{"compound": "4H-silicon carbide", "system": "F substituting for C neighboring a C-site vacancy, energetically preferred configuration in each charge state", "method": "HSE06", "remark": "its two charges lie on unlike sites or axes; not checked against measurements", "transition level above valence band (+1/0) [eV]": 2.22, "pressure coefficient of the transition level's height above the valence band (+1/0) [meV/GPa]": 7, "pressure coefficient of the transition level's depth below the conduction band (+1/0) [meV/GPa]": -5}